Calculated properties

Ti6MoFe (space group #139)
functional: EAM (force field)
lowest zone-centre optic mode frequency (negative when imaginary): 129.2 cm^-1

CrMo2Si2C5 (space group #156)
functional: SevenNet-l3i5 (machine-learned potential)
remark: doubtful: it relaxed to a cell whose proportions differ from the given one's by over 8%
lowest zone-centre optic mode frequency (negative when imaginary): -62.24 cm^-1

VRu7 (space group #187)
functional: SevenNet-l3i5 (machine-learned potential)
lowest zone-centre optic mode frequency (negative when imaginary): -47.23 cm^-1

ZrAuGa (space group #194)
functional: PBEsol
lowest zone-centre optic mode frequency (negative when imaginary): -59.34 cm^-1

SiO2 (space group I41/amd)
functional: PBEsol
lowest zone-centre optic mode frequency (negative when imaginary): 339.5 cm^-1
direction-averaged optical dielectric constant: 3.256
polarization-averaged long-wavelength refractive index: 1.804
extraordinary minus ordinary refractive index: 0.018
measured: SiO2 (amorphous): electronic permittivity = 2.13; SiO2 (cristobalite): refractive index = 1.487 (at 589 nm); SiO2 (quartz (amethyst), P3121): size of the birefringence = 0.009 (single crystal)

AgCo3Al4 (space group #123)
functional: MACE-MPA-0 (machine-learned potential)
lowest zone-centre optic mode frequency (negative when imaginary): 62.67 cm^-1

Sc3Ga2Al2N7 (space group #160)
functional: PET-OMAD-S (machine-learned potential)
lowest zone-centre optic mode frequency (negative when imaginary): 83.15 cm^-1

Ta4SiC2P (space group #187)
functional: PET-OMat-S (machine-learned potential)
lowest zone-centre optic mode frequency (negative when imaginary): 78.60 cm^-1

RbCrTe2O8 (space group #147)
functional: CHGNet 0.3.0 (machine-learned potential)
lowest zone-centre optic mode frequency (negative when imaginary): 41.61 cm^-1

Pb2Zn2SeTe3 (space group #25)
functional: PET-MAD-S 1.6 (machine-learned potential)
lowest zone-centre optic mode frequency (negative when imaginary): -103.3 cm^-1

RbKAuAs (space group #11)
functional: PET-OMat-S (machine-learned potential)
lowest zone-centre optic mode frequency (negative when imaginary): 35.90 cm^-1

Ca3SnNb2O9 (space group P-3m1)
functional: PBEsol
lowest zone-centre optic mode frequency (negative when imaginary): -164.4 cm^-1